First-principles data

Calculations on neutral V<sub>La</sub> in rhombohedral La<sub>2</sub>Ir<sub>3</sub>Ga in R-3m (24-atom host supercell, chemical potentials taken from the elemental phases) with optB88-vdW (remark: doubtful: it includes the strain energy of another functional's geometry) yield a defect formation energy of 2.1 eV.
With r2SCAN+D3(BJ), we obtain for neutral V<sub>Ti</sub> (next to 8 Ti) in tetragonal Ti<sub>3</sub>Ag<sub>2</sub> in I4/mmm (Ag-rich limit, 25-atom supercell) a defect formation energy of 2.0 eV.
With optB88-vdW, we obtain for neutral V<sub>Ca</sub> in cubic SrCaGa<sub>4</sub> in F-43m (48-atom host supercell, chemical potentials taken from the elemental phases) (remark: doubtful: it includes the strain energy of another functional's geometry) a defect formation energy of 1.4 eV.
Calculations on neutral Nb<sub>Co</sub> (next to 1 Co, 4 Nb and 7 Ru) in monoclinic Nb<sub>3</sub>Ru<sub>5</sub>Co<sub>2</sub>Ag<sub>2</sub> in Pm (24-atom host supercell, chemical potentials taken from the elemental phases) with PBEsol yield a defect formation energy of 0.9 eV.
Calculations on a neutral Pt vacancy in TiCo4Pt in F-43m (24-atom cell, from the pure elements) with r2SCAN+rVV10 (remark: doubtful) yield a defect formation energy of 3.3 eV.
With PBEsol, we obtain for neutral V<sub>Zr</sub> (next to 3 Hf, 12 Zn and 1 Zr) in trigonal HfZr<sub>3</sub>Zn<sub>8</sub> in P3m1 (36-atom host supercell, chemical potentials taken from the elemental phases) a defect formation energy of 2.0 eV.
Calculations on neutral V<sub>W</sub> in orthorhombic Zr<sub>3</sub>WN<sub>6</sub> in Cmc2<sub>1</sub> (40-atom host supercell, chemical potentials taken from the elemental phases) with r²SCAN (remark: doubtful: it includes the strain energy of another functional's geometry) yield a defect formation energy of 4.7 eV.
With r²SCAN, we obtain for neutral V<sub>Cu</sub> (6-fold site) in cubic Cu<sub>7</sub>BiO<sub>12</sub> in Im-3 (40-atom host supercell, chemical potentials taken from the elemental phases) (remark: doubtful) a defect formation energy of 3.6 eV.